* TiAl5 (C2/m): r2SCAN cell volume per atom 16 Å³/atom
* LaCoBC (Cc): r2SCAN mean nearest-neighbor distance d_NN(C) 1.491 Å, mean nearest-neighbor distance d_NN(B) 1.491 Å
* Ag3Cu2Al3 (R3m), (11-20) surface, 5.7-Å-thick slab: PBEsol computed band gap 0.0 eV
* BaCu2Te2 (Pnma), (010) surface, 8.8-Å-thick slab: r2SCAN specific surface energy 0.4 J/m2
* BiSO3F (P21/m), (100) surface, 9.1-Å-thick slab: PBEsol electron affinity (EA) 3.1 eV
* PtNi6Zn2 (C2/m), (100) surface, 3.8 Å film: PBEsol work function 4.5 eV
* Co5B2P (Fmmm), Pd substituting for Co (4-fold site), 1 in 20: r2SCAN substitution energy E_sub 1.1 eV
* BeCdSe2 (Pmn21), (100) surface, 5.8-Å-thick slab: HSE06 ionization potential (IP) 6.5 eV
* Nb2CrFe3 (P63/mmc): PBEsol compression modulus 248 GPa
* YScN2 (R3m), As atom occupying a N lattice site (AsN) (site 8 of 8), 1 in every 24 substituted: SG4 substitution energy E_sub 3.3 eV
* MoInO4 (Cmmm), (010) surface, 10.2 Å film: r2SCAN+rVV10 specific surface energy 1.0 J/m2
* anti-ThCr2Si2-type La2BiO2, Hf atom occupying a Bi lattice site (HfBi), 1 in every 5 substituted: r2SCAN DOS within ~0.4 eV of E_F 0.135 states/eV per atom
* ordered ZnSe0.4Te0.6 (Imm2): PBEsol formation energy per atom -0.5 eV per atom
* In3BiTe4 (Pmmn), Zn substituting for In (site 2 of 2), 1 in 12: HISS DOS within ~0.4 eV of E_F 0.358 states/eV per atom
* Fe6BSi2 (P31m), neutral vacancy on the Fe sublattice (VFe) (14-fold site), 27-atom supercell, referenced to the pure elements: r2SCAN defect formation energy 2.0 eV
* RuAs3 (P-1): N12-SX computed direct band gap 1.657 eV
* CdVO3 (Pnma): HSE06 computed widest band gap in the vicinity of the Fermi level 2.878 eV, computed electronic gap between occupied and empty levels 2.878 eV, highest spin magnetic moment among all atomic sites 0.783 Bohr magnetons
* Ca2Au3InAl4 (P-4m2), neutral N interstitial (N_i), 30-atom supercell: PBEsol DOS within ~0.4 eV of E_F 0.407 states/eV per atom
* Ti4ZnInN2 (P-6m2), B atom occupying a N lattice site (BN), 1 in every 8 substituted: r2SCAN a-axis lattice constant 3.064 Å, cell parameter along the c axis 13.64 Å, average of the 6 shortest interatomic distances from the doping site 2.138 Å, volume change per atom 1.559 %
* BaRuPtO6 (P312), (11-20) surface, 5.3-Å-thick slab: optB88-vdW ionization potential (IP) 5.8 eV
* Hf2AsP (P63/mmc): r2SCAN-L DOS within ~0.2 eV of E_F 0.241 states/eV per atom
* TiMn4Te4 (I4/m): MACE-MPA-0 (machine-learned potential) C44 26.18 GPa, maximum zone-centre vibrational frequency of the computational cell 205.0 cm^-1, energy of mixing ΔE_mix (reference states: Ti5Te4 and Mn5Te4, both in space group I4/m) -34.14 meV/atom, ν_VRH 0.268, v_L (polycrystal) 3.296 km/s, isotropic aggregate V_S 1.855 km/s
* Ca3Cu2Zn2Sb4 (P-3m1), neutral antisite Zn on the Cu sublattice (ZnCu), 44-atom supercell: HSE03 DOS within ~0.4 eV of E_F 0.178 states/eV per atom
* Sr3Cu2Zn2Sb4 (P-3m1), Hg atom occupying a Zn lattice site (HgZn), 1 in every 6 substituted: PBE0-1/3 (remark: doubtful) computed widest band gap in the vicinity of the Fermi level 1.096 eV, computed electronic gap between occupied and empty levels 1.096 eV
* Cu2NiSiO5 (C2/m), neutral antisite Ni on the Cu sublattice (NiCu) (4-fold site), 36-atom supercell: PBEsol (remark: doubtful: the cells may be in different spin or electronic states, so their differences needn't come from the stated change) spin polarization ratio near the Fermi energy -10.40 %, total spin magnetic moment of the cell 10.91 Bohr magnetons
* Mg2ZnSi (Amm2), (010) surface, 7.8 Å film: HISS DOS within ~0.2 eV of E_F 0.369 states/eV per atom
* MnPd7 (Fm-3m), neutral H interstitial, 32-atom cell, Pd-rich: r2SCAN (remark: not the ground state) defect formation energy 0.0 eV
* Ni2PTe2 (P63/mmc), sheet, 1 layer: HSE06+D3(BJ) computed band gap 0.0 eV
* La8AsP3Te4 (R-3m), neutral P self-interstitial (P_i), 32-atom supercell, referenced to the pure elements: optPBE-vdW (remark: doubtful: it includes the strain energy of another functional's geometry) defect formation energy 1.3 eV
* Rb3TaS2Se2 (Fmm2), As atom occupying a S lattice site (AsS), doped with 25% arsenic: PBEsol total spin magnetic moment of the cell 1 Bohr magnetons, highest spin magnetic moment among all atomic sites 0.330 Bohr magnetons
* V2MoPd (P4/mmm), (110) surface, 6.5-Å-thick slab: HSE12s+SOC DOS within ~0.2 eV of E_F 0.669 states/eV per atom
* TeSe2, Ta atom occupying a Te lattice site (TaTe) in a sheet, 1 in every 16 substituted: r2SCAN a-axis lattice constant 3.968 Å, thickness between the outermost atoms 3.319 Å, average of the 6 shortest interatomic distances from the doping site 2.594 Å, relative variation of the area per atom 0.612 %